Calculated properties

the aqueous oxidation of the Ge-H bond of GeH(GeH3)2-H (a cluster model of germanium) by HO2⁻, 6 further explicit waters, etchant at 1 mol/L, one-step oxidation; ωB97M-V/C-PCM//B3LYP-D4 (remark: this method missed its lab check; probably too high, as this functional overestimates saddles with a long O-O bond; ωB97M-V's barriers for Ge and SiGe are far above those from measured etch rates); Gibbs energy barrier at 25 °C (largest rise from the reactants or any minimum reached first) 149.2 kJ/mol; log10 of the Eyring rate per bond in s⁻¹ (25 °C, 1 mol/L of etchant) -13.4
[Fe(OH)₃(H₂O)₃](aq) ⇌ [Fe(OH)₄]⁻(aq) + 2 H₂O + H⁺(aq); PBE0-D3(BJ)/SMD//B3LYP-D4 with 12 explicit outer waters (remark: the same calculation in ωB97M-V/SMD missed its lab check; the method's mean absolute error on like measurements is 2.2 log units); pKa at 25 °C 4.2
bare cubic TaN(100), distorted, C atom (in CH3In; bonded to 3 H and In) of reacted InMe3 (split into CH3In (on Ta) and 2 × CH3 (on Ta)), coverage 0.65 per nm²; r2SCAN on r2SCAN+rVV10 geometries (remark: the thin slab distorts; the surface is metastable, as it has a lower form; other products may be lower); Bader charge of C (ground state) -0.45 e
gas-phase reaction GaCl3(OMe2) → GaCl3 + Me2O; a collision-limit estimate on ωB97M-V//PBE0-D3(BJ) (remark: not checked against measurements); log10 of an upper bound on the high-pressure rate constant in s⁻¹ (200 °C) 6.5; log10 of an upper bound on the high-pressure rate constant in s⁻¹ (300 °C) 8.4; log10 of an upper bound on the high-pressure rate constant in s⁻¹ (400 °C) 9.8
Ir(111), with a quarter layer of O in fcc hollows (2×2), surface Ir atom (bonded to 9 Ir, and to Al of the adsorbate; 1.2 Å below the adsorbate-free surface's top heavy atom) beside reacted AlHMe2 (split into CH3Al (on Ir and O), H (on Ir) and CH3 (on O)), coverage 0.98 per nm²; r2SCAN ΔSCF on r2SCAN+rVV10 geometries (remark: its lab check passed, but had no case like this; other products may be lower); core-level Ir 4f7/2 binding energy (from the Fermi level, calibrated to one measured line) 60.41 eV; core-level Ir 4f7/2 binding-energy shift (relative to the substrate's own line) -0.40 eV; initial-state part of the Ir 4f7/2 shift (relative to the substrate's own line) -0.50 eV; final-state (screening) part of the Ir 4f7/2 shift (relative to the substrate's own line) 0.10 eV
BPSG with an atomic ratio B:P:Si = 3:2:14 (modeled as Si₂₈B₆P₄O₇₅), reaction Si-O + NH3 → Si-NH2 + H-O of one molecule with one Si-O bond, one site selected for low TS energy, d(Si–O) = 1.66 Å, ∠Si–O–P = 123°, attacked Si with 4 O neighbors, leaving O with 1 P and 1 Si; r2SCAN+rVV10 (remark: this method missed its lab check on reaction energies; the glass is a bond-switching model; other bonds change too; includes a lasting rearrangement of the glass); reaction energy (from the free gas and the empty glass, negative if favourable) -0.06 eV
gas-phase oxidative addition Rh(acac) + N2H4 → Rh(acac)(NH2)2, acac: acetylacetonate; PBE0-D3(BJ)//ωB97X-D3(BJ) (remark: the same calculation in ωB97M-V missed its lab check on transition metals' reaction enthalpies; a ground state's spin is unsure); reaction enthalpy at 298 K -256.7 kJ/mol
amorphous In-Ga-Zn-O (In:Ga:Zn = 2:1:1), O atom (bonded to 2 In and 2 Zn; 2.71 Å from the defect) at interstitial H (charge -1; as a hydroxyl; nearest metals Zn at 2.5 Å, Ga at 2.8 Å, In at 2.8 Å, In at 3.0 Å and In at 3.0 Å); HSE06 on r2SCAN geometries (remark: such values missed their lab check; a learned potential made the glass; it may ionize in a larger cell; metals trap two of the electrons, and in HSE06 such forms are almost never as stable as charge +1); quadrupole coupling C_Q of ¹⁷O -3.32 MHz
4H-SiC (P63mc) doped with 3.8×10²⁰ cm⁻³ Ge (0.781% of the Si sublattice), neutral dopant in a periodic supercell, hexagonal site with 4 C neighbors, undoped r2SCAN lattice parameters, 3m site symmetry, without SOC; TASK on r2SCAN geometries (remark: not checked against measurements; another form is close in energy, and other methods may prefer it); dopant scattering potential for electrons (rms matrix element times cell volume, between states 1.18 Å⁻¹ apart and 0.00 eV from the band edge) 4 eV Å³
wurtzite ZnO [P6₃mc, No. 186], complex of Cu incorporated on the Zn sublattice and a H interstitial, ground-state configuration in each charge state; r²SCAN (remark: not checked against measurements); lowest principal value of the elastic dipole (positive if it expands the crystal) (charge +1, Fermi level at the valence band top) 3.9 eV; middle principal value of the elastic dipole (positive if it expands the crystal) (charge +1, Fermi level at the valence band top) 9.2 eV; highest principal value of the elastic dipole (positive if it expands the crystal) (charge +1, Fermi level at the valence band top) 9.6 eV
dissociation of adsorbed Ru(cyclo[CCHCHCHCH])(CH₃)(CO)₂ into Ru(CH₃)(CO)₂* and cyclo[CCHCHCHCH]* on Ru(0001); optB88-vdW//rev-vdW-DF2 (remark: this method puts whole depositions too far uphill); reaction energy (each species adsorbed separately) 0.87 eV
Si–Si bond scission by HF₂⁻ in water for the silicon model cluster SiH₂(OH)–SiH(SiH₃)₂, extra explicit waters: 3, etchant: 1 M, mechanism: associative; ωB97M-V/SMD//B3LYP-D4 (remark: this method missed its lab check); electronic energy of the product complex relative to the separated reactants -168.2 kJ/mol
Si2ON2 [Cmc21], interstitial Co; r²SCAN (remark: a lower state may be missing); unpaired electrons (charge +2) 3; unpaired electrons (charge +1) 2; unpaired electrons (charge 0) 1; unpaired electrons (charge -2) 1; unpaired electrons (charge -3) 0.0; local moment on the Co atom (charge +2, in its PAW sphere) 2.65 μB
reaction MoOCl4(g) + 6 Si2Cl6(g) + H2(g) → MoSi2(s) + 10 SiCl4(g) + H2O(g); ωB97M-V with measured sublimation enthalpies and rev-vdW-DF2's formation energy of the solid (remark: this method missed its lab check); reaction enthalpy at 298 K -6.98 eV
Si₀.₅Ge₀.₅(100)-(2×1):H (1 H per dimer atom), PH3 adsorbed, simulation cell cross-section 1.22 nm²; optB88-vdW//r2SCAN+rVV10 (remark: not checked against measurements; one random arrangement of the alloy); molecular adsorption energy (negative if bound) -0.28 eV
A15 Mo3Si [Pm-3n]; LAK (remark: not checked against measurements); Fermi surface area summed over both spins 32.1 Å⁻²; mean Fermi velocity 6.81 ×10⁵ m/s; density of states at the Fermi level 0.436 states/(eV atom)
monoclinic HfO₂ [P2₁/c, No. 14], complex of Al incorporated on the Hf sublattice and the O vacancy, charge 0, spin 1/2, on the O site with 3 Hf at a mean 2.08 Å, about C1 symmetry, nucleus: Al with 5 O at 1.84 to 2.05 Å, part of the defect, 4.31 Å from the atom with the most spin; HSE (remark: the isotropic part lacks core polarization); isotropic ²⁷Al hyperfine coupling a 36.0 MHz; axial ²⁷Al hyperfine coupling b (A∥ = a + 2b) 2.59 MHz
SiO₂ layer on Si₀.₇₅Ge₀.₂₅(001) strained to match silicon in-plane, Si dangling bond (backed by two Si and one Ge, a centre of the Pb family) near the interface, 0.9 Å into the Si0.75Ge0.25 from interface 1, total charge 0, reaction: Si• + H2O → Si-OH + H; r2SCAN + harmonic transition-state theory (remark: one path at one site in one model; the released atom ends up bonded, not free; only H's modes are counted; no tunnelling; not checked against measurements); kinetic isotope effect on the forward rate, hydrogen over deuterium (at 125 °C) 6.0; kinetic isotope effect on the forward rate, hydrogen over deuterium (at 400 °C) 3.0
the Σ57 (445)[1-10] symmetric tilt grain boundary in bcc Mo; r²SCAN (remark: this method missed its lab check); grain boundary energy 2.103 J/m²; excess volume per area 0.23 Å
hydroxylated (101) face of α-cristobalite SiO₂ with 4.9 OH nm⁻² present as single silanols, band of the skeletal bend at Si bonded to three Cl and O (mixed with the antisymmetric Si-Cl stretch of Cl bonded to Si; bend of OH bonded to Hf; one mode per cell) at the reacting site after the step Hf-O-H* + SiCl4 → Hf-O-SiCl3* + HCl (earlier: HfCl4 binds at O-H and loses Cl as HCl, then H2O replaces the grafted group's Cl with OH, releasing HCl (three times)), supercell cross-section 1.6 nm²; r2SCAN+rVV10 (remark: such values missed their lab check in r2SCAN+rVV10; the product may have lower forms); harmonic wavenumber 624 cm-1
free pair of neutral zinc and lanthanum atoms, lowest state found, impact parameter b = 0, vs. Ecm; scalar-relativistic ωB97M-V (remark: not checked against measurements); distance of closest approach (at 1000 eV) 0.650 Å; distance of closest approach (at 3000 eV) 0.4632 Å
the aqueous cleavage of the Ga-P bond of Ga(OH)2(H2O)-PH2 (a cluster model of GaP) by water, 1 further explicit water, in pure water, hydrolysis; ωB97M-V/C-PCM//B3LYP-D4 (remark: this method missed its lab check; the metal has fewer neighbors than in many solids, so may react far more easily than its film; the metal may hold too few waters; ωB97M-V's barriers on metals are below measured ones); Gibbs energy barrier at 25 °C (largest rise from the reactants or any minimum reached first) 77.3 kJ/mol; log10 of the Eyring rate per bond in s⁻¹ (25 °C, in pure water) -0.8
Zn [P63/mmc], cleavage on the (10-10) plane, cut between atomic planes 1.51 Å apart; r²SCAN; density of broken bonds 46.8 per nm²; longitudinal elastic stiffness along the plane's normal 211 GPa
RuAl [Pm-3m], Ta migration by the vacancy mechanism, on Al's site, paired with a vacancy of Al; r²SCAN; Bader charge of Ta (at the transition state) 1.35 e; magnetic moment of Ta (at the transition state) 0.03 μB; relaxation volume (at the transition state) 4.7 Å³; shortest Ta-Ru distance (at the transition state) 2.40 Å